tetragonal Cd1 K1 Na1 S4 Sn1 in I-4 by MS0 => average volume per atom 27.2 A^3/atom
monoclinic Bi2 S1 Se1 Te1 in P2₁/m by r2SCAN+D3(BJ) => average volume per atom 30.6 A^3/atom
orthorhombic Al1 As2 In4 P3 in Imm2 by PBEsol => average volume per atom 25.4 A^3/atom
monoclinic S1 Se1 Sr5 Te3 in Cm by SevenNet-0 (machine-learned potential) => average volume per atom 34.7 A^3/atom